Gold-site nickel in orthorhombic AuKRbSb (Amm2, no. 38) (1 in 8) was studied in DFT-r2SCAN, where its lattice constant a equals 6.797 Å, its b equals 10.76 Å, its c-axis lattice parameter equals 7.869 Å, its average of the 2 shortest interatomic distances from the doping site equals 2.505 Å and its ΔV_atom/V_atom equals -0.377 %. Within DFT-r2SCAN, O substituting for N in La3NTe3 (C2/m) (1 in 4) is found to have a lattice constant a of 8.846 Å, a b of 13.06 Å, a c-axis lattice parameter of 7.902 Å, an average of the 4 shortest interatomic distances from the doping site of 2.419 Å and a ΔV_atom/V_atom of -0.705 %. trigonal ordered Sn₀.₁₂₅Ge₀.₇₅Si₀.₁₂₅ (P3m1, no. 156) was studied in DFT-r2SCAN, where its lattice constant a equals 4.064 Å and its c-axis lattice parameter equals 26.71 Å. Within DFT-r2SCAN, cubic GaIn₈Pt₃ (Pm3̄m, no. 221) is found to have a lattice constant a of 6.444 Å.